Simulation summary

crystal & space group & case & functional & remark & result \\
\hline
pristine Ru(0001) & - & reaction Ru(tmm)(CO)3 → C7H5O3Ru* + H* (by C-H scission; Ru(tmm)(CO)3 = tricarbonyl(trimethylenemethane)ruthenium), cell footprint 1.01 nm², gas pressure set to 10 Pa & transition-state theory on optB88-vdW//r2SCAN+rVV10 & r2SCAN+rVV10 missed its lab check on sticking probabilities; assumes that the H is carried off; the adsorbed molecule has a nearly broken bond; with estimated vibrations & log10 of the net rate per site in s⁻¹, ignoring competing reactions (150 °C) 4.2; log10 of the net rate per site in s⁻¹, ignoring competing reactions (250 °C) 4.2; log10 of the net rate per site in s⁻¹, ignoring competing reactions (350 °C) 4.1; log10 of the net rate per site in s⁻¹, ignoring competing reactions (450 °C) 4.1 \\
Si(111) with H termination away from the reaction site & - & reaction Cl* + H* → HCl(g) (recombinative desorption) at two neighbouring top atoms (Si-Cl and Si-H), in-plane supercell area 1.15 nm² & transition-state theory on RPBE//r2SCAN+rVV10 & r2SCAN+rVV10 missed its lab check on barriers; the saddle may be that of another motion & log10 of the rate constant of crossing the barrier in s⁻¹ (400 °C) -7.3; log10 of the rate constant of crossing the barrier in s⁻¹ (600 °C) -2.3; log10 of the rate constant of crossing the barrier in s⁻¹ (800 °C) 0.9; log10 of the rate constant of crossing the barrier in s⁻¹ (1000 °C) 3.0 \\
a-InGaZnO$_{4}$ model prepared by cooling at 3 K/ps & - & O atom (bonded to 2 In, 1 Ga and 1 Zn; 3.73 Å from the defect) at an O vacancy (charge 0; the missing O was bonded to 1 In, 1 Ga and 1 Zn; nearest metals In at 1.7 Å, Zn at 2.0 Å, Ga at 2.1 Å, Zn at 2.8 Å and Ga at 3.1 Å) & HSE06 on r2SCAN geometries & such values missed their lab check; a learned potential made the glass; it may ionize in a larger cell & quadrupole coupling C_Q of ¹⁷O 3.17 MHz \\
α-quartz silica & No. 154 & Ga$_{\mathrm{Si}}$, charge 0, spin 1/2, about C1 symmetry, nucleus: Si with 4 O at 1.60 to 1.62 Å, 4.06 Å from the atom with the most spin & HSE06 & HSE06, which gave the structure, may spread the hole too far; the isotropic part lacks core polarization & isotropic ²⁹Si hyperfine coupling a 1.77 MHz; axial ²⁹Si hyperfine coupling b (A∥ = a + 2b) -0.38 MHz \\
CCCHCHCCC on the (110) surface of molybdenum & - & - & optB88-vdW//rev-vdW-DF2 & the same calculation in rev-vdW-DF2 missed its lab check & formation energy (against CH4(g) and H2(g)) 6.28 eV \\
gaseous S(OH)2 & - & name: dihydroxosulfur & binary-encounter-Bethe (BEB) theory on Hartree-Fock orbitals with an ωB97M-V threshold & not checked against measurements & peak total electron-impact ionization cross section 6.72 Å²; electron energy at the peak of the ionization cross section 84 eV \\
gas-phase reaction TeH(iPr) → TeH2 + propene & - & - & PBE0-D3(BJ) & not checked against measurements & reaction enthalpy at 298 K 96.6 kJ/mol; reaction entropy at 298 K and 1 bar 150 J/(mol K) \\
amorphous InZnO_x (In/Zn = 1/2) & - & O atom (neighbours Zn at 1.99 Å (which has 4 O), Zn at 2.01 Å (4 O), In at 2.14 Å (5 O), In at 2.31 Å (6 O); 2.35 Å from the defect) at interstitial H (charge -1; as H on metal; nearest metals Zn at 1.5 Å, In at 2.2 Å, Zn at 2.5 Å, In at 2.6 Å and Zn at 2.8 Å) & HSE06 ΔSCF on r2SCAN geometries & not checked against measurements; a learned potential made the glass; usually not the lowest form at this charge; includes a lasting rearrangement of the glass; without the cell's charged background, about 0.2 eV higher per unit of positive charge & core-level O 1s binding-energy shift (relative to its element's mean in the defect-free film) -0.02 eV \\
fragmentation of surface-bound Mo(NH)(PF$_{3}$) into surface-bound Mo(NH) and PF$_{3}$ on the (001) face of beta-Mo$_{2}$N terminated by molybdenum and nitrogen & - & - & harmonic transition-state theory on r2SCAN+rVV10//rev-vdW-DF2 & the same calculation in rev-vdW-DF2 missed its lab check on barriers; the program warned about an electronic state; an earlier saddle may be higher; no saddle was found on the path; further bonds break past the saddle & log10 of the backward rate constant in s⁻¹ (300 °C, per site at unit coverages) 11.9 \\
free-standing HfO$_{2}$(111) (rhombohedral R3 parent phase, thickness of 5 cation layers) & - & indexed on a 5.1 × 5.1 × 5.1 Å cell, with 2 H2O taken up on each face per 44 Å² cell, faces named by its polarization as cut & r2SCAN+rVV10 & this method missed its lab check; the film left that phase as it relaxed, and what it became depends on the search; rough, as the bare film leaves this phase & energy change from the bare film (per H2O taken up, negative if favorable) -1.487 eV \\
an isolated pair of neutral C and Pb atoms & - & lowest electronic state found, relative to the separate atoms & scalar-relativistic Hartree-Fock & not checked against measurements & interaction energy (0.2 Å apart) 7787.5 eV; interaction energy (0.25 Å apart) 4854.3 eV; interaction energy (0.3 Å apart) 3185.5 eV; interaction energy (0.35 Å apart) 2157.6 eV; interaction energy (0.4 Å apart) 1515.3 eV; interaction energy (0.45 Å apart) 1098.2 eV \\
perovskite SrTiO3 with 1 Zr for Ti in 4 formula units & - & (111) film at +2% biaxial strain, space group P1, pseudocubic axes a ≤ b ≤ c & r2SCAN+rVV10 & not checked against measurements; for one orientation of the dopants & lattice constant a 3.979 Å; lattice constant b 3.983 Å; lattice constant c 4.010 Å; volume per formula unit 63.49 Å³; mean bond angle at the anions that join octahedra 166.5 degrees; largest deviation of a cell angle from 90° 1.5 degrees \\